[PBEsol] In₉La₂Sc in P-3m1, no. 164: density of states within about 0.4 eV of the Fermi level = 0.478 states/eV per atom
[LDA] AsClMn₂ in P4mm, no. 99, shear strain of +4.5% between the [110] and [001] directions: density of states within about 0.4 eV of the Fermi level = 0.273 states/eV per atom, largest spin moment on one atom = 3.918 μB